Calculated properties

At the DFT (r2SCAN) level, the copper bismuth selenide CuBiSe2 (R-3m, No. 166) shows a lattice constant a of 4.034 Å, a lattice constant c of 19.09 Å, a density of 7.969 g/cm³ and a mean distance to the nearest neighbour of 2.762 Å. At the DFT-PBEsol level, the hafnium ruthenium molybdenum nitride HfRuMoN3 (I4mm, No. 107) (at 4 GPa) shows a lattice constant a of 3.107 Å, a lattice constant c of 13.00 Å, a density of 11.05 g/cm³, a mean distance to the nearest neighbour of 2.029 Å, a shortest distance from Mo to its first shell of neighbours of 1.929 Å and a longest distance from Mo to its first shell of neighbours of 1.929 Å. At the DFT-PBE level, a sheet of SnO shows a lattice constant a of 3.834 Å, a mean distance to the nearest neighbour of 2.249 Å and a height between the outermost atoms of 2.354 Å. In the lab, unstrained BaZrO3 (cubic perovskite, Pm-3m) shows a = 4.193 Å and a density of 6.24 g/cm³. At the DFT (LDA) level, cubic BaZrO3 (+2.4% uniaxial strain along [111]) shows a lattice constant a of 4.176 Å, a density of 6.309 g/cm³, a mean distance to the nearest neighbour of 2.255 Å, a shortest distance from Ba to its first shell of neighbours of 2.923 Å, a longest distance from Ba to its first shell of neighbours of 2.983 Å and a mean transverse strain of -0.660 %. According to DFT-PBEsol, the magnesium zinc oxide Mg2Zn3O5 (Cm, No. 8) has a lattice constant a of 10.71 Å, a lattice constant b of 3.240 Å, a lattice constant c of 7.880 Å, a density of 4.550 g/cm³, a mean distance to the nearest neighbour of 1.970 Å and a β of the conventional cell of 119.9 °. Measurements on unstrained HgO (trigonal, P3121) find a = 3.577, c = 8.681 Å and a density of 11.14 g/cm³. According to PBE+D3(BJ), the mercury oxide HgO (P3221, No. 154) (+0.75% biaxial strain in the (0001) plane) has a lattice constant a of 3.676 Å, a lattice constant c of 8.764 Å, a density of 10.52 g/cm³, a mean distance to the nearest neighbour of 2.070 Å, a shortest distance from O to its first shell of neighbours of 2.070 Å and a longest distance from O to its first shell of neighbours of 2.070 Å. Experiment gives NiSe (P63/mmc) a = 3.66, c = 5.35 Å (NiAs type) and a density of 7.2 g/cm³ (hexagonal, 298 K). At the DFT (r2SCAN) level, hexagonal NiSe (P63/mmc) shows a lattice constant a of 3.653 Å, a lattice constant c of 5.257 Å, a density of 7.525 g/cm³ and a mean distance to the nearest neighbour of 2.485 Å. At the DFT-PBE level, MnOs4C2P (I4/mcm, No. 140) shows a lattice constant a of 5.561 Å and a lattice constant c of 12.80 Å. At the DFT (LDA) level, the lithium lutetium chloride Li2LuCl5 (I4/m, No. 87) shows a lattice constant a of 8.066 Å, a lattice constant c of 5.231 Å, a density of 3.572 g/cm³, a mean distance to the nearest neighbour of 2.349 Å, a shortest distance from Cl to its first shell of neighbours of 2.273 Å and a longest distance from Cl to its first shell of neighbours of 2.615 Å. Measurements on unstrained WN (phase not stated) find a density of 15940 kg/m³. According to DFT-PBEsol, the tungsten nitride WN (P63mc, No. 186) (-1.2% biaxial strain in the (0001) plane) has a lattice constant a of 2.855 Å, a lattice constant c of 6.470 Å, a density of 14.39 g/cm³, a mean distance to the nearest neighbour of 1.997 Å, a shortest distance from W to its first shell of neighbours of 1.997 Å and a longest distance from W to its first shell of neighbours of 2.061 Å. According to DFT-PBEsol, the lanthanum gold mercury germanide La2Au4HgGe (R-3m, No. 166) has a lattice constant a of 5.024 Å, a lattice constant c of 24.07 Å, a density of 12.68 g/cm³ and a mean distance to the nearest neighbour of 2.953 Å. At the DFT-PBEsol level, LaLi2In intermetallic (Fm-3m, No. 225) (at 2 GPa) shows a lattice constant a of 6.929 Å, a density of 5.343 g/cm³, a mean distance to the nearest neighbour of 3.000 Å, a shortest distance from In to its first shell of neighbours of 3.000 Å, a longest distance from In to its first shell of neighbours of 3.000 Å and a change in volume of -4.202 %. At the DFT-PBE level, the zirconium chromium nickel boride ZrCrNi2B2 (P-62m, No. 189) shows a lattice constant a of 8.413 Å and a lattice constant c of 3.177 Å. According to DFT-PBE, In2PAs (R3m, No. 160) (+2.4% biaxial strain in the (0001) plane) has a lattice constant a of 4.397 Å, a lattice constant c of 20.78 Å, a density of 4.805 g/cm³, a mean distance to the nearest neighbour of 2.628 Å, a shortest distance from In to its first shell of neighbours of 2.589 Å and a longest distance from In to its first shell of neighbours of 2.687 Å. According to r²SCAN+rVV10, the molybdenum rhenium telluride Mo3ReTe8 (Pmm2, No. 25) has a lattice constant a of 3.498 Å, a lattice constant b of 14.27 Å, a lattice constant c of 6.155 Å, a density of 8.078 g/cm³ and a mean distance to the nearest neighbour of 2.701 Å. According to DFT (r2SCAN), Ti2NbTa2C5 (R3m) (at 1.5 GPa) has a lattice constant a of 3.124 Å, a lattice constant c of 38.17 Å, a density of 9.428 g/cm³, a mean distance to the nearest neighbour of 2.200 Å, a shortest distance from Ta to its first shell of neighbours of 2.205 Å and a longest distance from Ta to its first shell of neighbours of 2.227 Å. At the PBE+D3(BJ) level, the zirconium tin selenide ZrSn3Se8 (P-3m1, No. 164) (+1.5% uniaxial strain along [1-100]) shows a lattice constant a of 7.722 Å, a lattice constant c of 5.946 Å, a density of 5.892 g/cm³, a mean distance to the nearest neighbour of 2.712 Å, a shortest distance from Se to its first shell of neighbours of 2.706 Å and a longest distance from Se to its first shell of neighbours of 2.757 Å. At the DFT-PBEsol level, the gallium aluminum phosphide Ga5AlP6 (Cm, No. 8) shows a lattice constant a of 14.28 Å, a lattice constant b of 3.839 Å, a lattice constant c of 9.167 Å, a density of 3.857 g/cm³, a mean distance to the nearest neighbour of 2.353 Å and a β of the conventional cell of 105.9 °. According to DFT (r2SCAN), CoNiAu2Sn4 intermetallic (P2/m, No. 10) (+3% biaxial strain in the (100) plane) has a lattice constant a of 5.196 Å, a lattice constant b of 4.245 Å, a lattice constant c of 7.333 Å, a density of 10.13 g/cm³, a mean distance to the nearest neighbour of 2.626 Å and a shortest distance from Au to its first shell of neighbours of 2.598 Å. As measured, MnB2 (P6/mmm) has a = 3.009, c = 3.039 Å and a density of 5.3 g/cm³. At the DFT-PBE level, the manganese boride MnB2 (P6/mmm, No. 191) (remark: not the ground state) shows a lattice constant a of 2.983 Å, a lattice constant c of 2.933 Å, a density of 5.624 g/cm³, a mean distance to the nearest neighbour of 1.902 Å, a shortest distance from Mn to its first shell of neighbours of 2.262 Å and a longest distance from Mn to its first shell of neighbours of 2.262 Å. At the DFT-PBEsol level, RbCaInP2 (P-4m2) (-1.2% biaxial strain in the (001) plane) shows a lattice constant a of 4.565 Å, a lattice constant c of 7.844 Å, a density of 3.071 g/cm³, a mean distance to the nearest neighbour of 2.842 Å, a shortest distance from P to its first shell of neighbours of 2.715 Å and a longest distance from P to its first shell of neighbours of 2.715 Å. At the PBE+U level, the cobalt gold fluoride CoAu2F8 (P21/c, No. 14) shows a lattice constant a of 5.618 Å, a lattice constant b of 5.825 Å, a lattice constant c of 11.07 Å and a β of the conventional cell of 110.1 °. At the DFT-PBEsol level, the barium strontium mercury arsenide BaSrHgAs2 (P3m1, No. 156) (+1.5% uniaxial strain along [1-100]) shows a lattice constant a of 4.650 Å, a lattice constant c of 8.060 Å, a density of 6.399 g/cm³, a mean distance to the nearest neighbour of 2.990 Å, a shortest distance from Sr to its first shell of neighbours of 3.044 Å and a longest distance from Sr to its first shell of neighbours of 3.680 Å. At the DFT-PBEsol level, the palladium nickel germanide PdNiGe2 (Pmn21, No. 31) (-2.4% biaxial strain in the (001) plane) shows a lattice constant a of 3.434 Å, a lattice constant b of 5.404 Å, a lattice constant c of 6.164 Å, a density of 9.012 g/cm³, a mean distance to the nearest neighbour of 2.398 Å and a shortest distance from Ge to its first shell of neighbours of 2.384 Å.